Computed values

At the HSE06 + Boltzmann transport with a constant mean free path level, Sn4As3 (space group R-3m) (r2SCAN structure) (remark: not checked against measurements; without dispersion, so weakly bound layers or chains may lie too far apart) shows a transverse orbital magnetoresistance ratio averaged over three axes for field times mean free path of 100 T nm of 4.6 %, a transverse orbital magnetoresistance ratio averaged over three axes for field times mean free path of 1000 T nm of 95 %, a longitudinal orbital magnetoresistance Δρ/ρ at Bℓ = 100 T nm, averaged over three axes of 2.4 % and a longitudinal orbital magnetoresistance Δρ/ρ at Bℓ = 1000 T nm, averaged over three axes of 47 %.

According to CCSD(T)//ωB97X-D3(BJ), the gas-phase ion-pair formation e⁻ + BMe(OiPr) → B(OiPr)⁺ + CH3⁻ + e⁻ (remark: not checked against measurements) has a thermodynamic threshold energy at 0 K of 10.87 eV.

At the r2SCAN+rVV10 level, O-precovered Mo(110) (θ_O = 0.5 ML, 2×1, threefold hollows) after F adsorption to a coverage of 7.2 nm⁻² (1.12 nm² cell) (remark: a rebuilt layer, which a real surface needn't reach) shows an average Bader charge, before surface modification, on surface Mo atoms that receive 1 added F of 0.56 e, a ⟨q_Bader⟩ after modification, surface Mo coordinated by 1 added F of 0.89 e, a mean length of the intact back bonds to Mo, O before the modification (surface Mo bonded to 1 F of the added atoms) of 2.587 Å and a mean length of the intact back bonds to Mo, O after the modification (surface Mo bonded to 1 F of the added atoms) of 2.588 Å.

According to PBEsol (partly with r2SCAN force constants) + T-matrix and Boltzmann transport, substitutional oxygen on the arsenic site in cubic gallium arsenide (neutral, 1 unpaired electron, O relaxed off the site, 1e20 defects/cm³, 300 K, relaxation-time approximation) (remark: the same calculation in r2SCAN missed its lab check; leaves out scattering by the defect's spin or reorientation; rough, as it relaxed to another structure than r2SCAN's; that move may be an artifact of one k-point) has a phonon frequency at 50% cumulative lattice thermal conductivity of 1.4 THz and a phonon MFP Λ at κ_cum/κ_L = 50% of 200 nm.

At the r2SCAN with HSE06 band edges level, As on Ta's site in Ta3N5 (space group Cmcm) (on the 8f site with 6 N neighbours at a mean 2.09 Å, with the pure elements as reservoirs) (remark: a lower state may be missing; not checked against measurements) shows a defect formation energy at mid-gap of 5.96 eV and a q minimizing the formation energy E_f(q) at E_F = E_g/2 above the VBM of 0.00 e.

According to r2SCAN ΔSCF on r2SCAN+rVV10 geometries, a surface O atom (bonded to Al, and to Hf of the adsorbate; accepting an H bond from N; level with the adsorbate-free surface's top heavy atom) beside the adsorbed product of the step O-H* + Hf(NMe2)4 → O-Hf(NMe2)3* + HNMe2 on OH/H-terminated AlN(10-10) (one OH on each top-layer Al, one H on each top-layer N) (coverage 1.08 per nm²) (remark: its lab check passed, but had no case like this; the surface is metastable, as it has a lower form; the product may have lower forms) has an O 1s core-level binding energy (CLBE, from the surface's pre-adsorption vacuum level, aligned to one measured peak) of 534.49 eV.

According to ωB97M-V without VV10//ωB97X-D3(BJ), gaseous InCl2(OEt) (name: dichloro(ethoxo)indium) has a permanent dipole moment of 1.85 D.

At the rev-vdW-DF2 with HSE06 band edges level, substitutional gallium on the zirconium site in polar orthorhombic zirconia (with the pure elements as reservoirs) (remark: not checked against measurements) shows a defect formation energy at mid-gap of 5.85 eV and a q minimizing the formation energy E_f(q) at E_F = E_g/2 above the VBM of -1 e.

At the ωB97M-V//r2SCAN+rVV10 level, HfCl4 adsorbed on a full inhibitor layer of (3-aminopropyl)triethoxysilane (bound by APTES + H* → SiC7H18NO2* + C2H6O; 1.4 per nm²) on a-SiO2 (4.1 OH/nm²) (1.45 nm² cell) (remark: not checked against measurements; one patch of a glass that a learned potential made; the slab has a lower form) shows an E_ads of the molecule (negative = bound) of -1.01 eV.

According to ωB97M-V//ωB97X-D3(BJ), gaseous SeCl(SMe) (name: chloro(methanethiolato)selenium) has a Se 4p character of the vertically ionized orbital of 71 %, a Cl 3p character of the vertically ionized orbital of 17 %, a S 3p character of the vertically ionized orbital of 6 % and an rms radius of the orbital vacated by ionization without geometry relaxation of 1.8 Å.

At the a collision-limit estimate on ωB97M-V//PBE0-D3(BJ) level, the gas-phase reaction GaH2(OtBu) → GaH(OtBu) + H (remark: not checked against measurements) shows a log10 of an upper bound on the high-pressure rate constant in s⁻¹ at 200 °C of -19.6, a log10 of an upper bound on the high-pressure rate constant in s⁻¹ at 300 °C of -13.2 and a log10 of an upper bound on the high-pressure rate constant in s⁻¹ at 400 °C of -8.8.

According to rev-vdW-DF2, RhO(chd) adsorbed on Rh(111) (chd: 1,3-cyclohexadiene) has a total net Bader charge summed over the adsorbate atoms of -0.33 e, a work-function difference between the surface with and without the adsorbate, one adsorbate per 1.01 nm² of -1.19 eV and a largest harmonic frequency of the adsorbed species of 3094 cm⁻¹.